Simulation summary

CaLi₂Na₂P₂ (R3̄m, No. 166), uniaxial [11̄00] strain of -2.4% | DFT (PBEsol) | average volume per atom 18.9 Å³ per atom